interstitial-O-containing asymmetric Σ27 GB in bcc W, planes (1 -4 1)/(-11 -4 5), misorientation angle 35.4°, rank 29 among 88 sites, lowest MLIP energy first, solute density 0.78 nm⁻² | PBEsol (remark: not checked against measurements; the solute changed the boundary's structure) | segregation energy from its most stable site in bulk W (negative if bound): -2.33 eV